Calculated properties

* Co3Pd (P-6m2): DFT-r2SCAN mean atomic volume 12.0 Å³/atom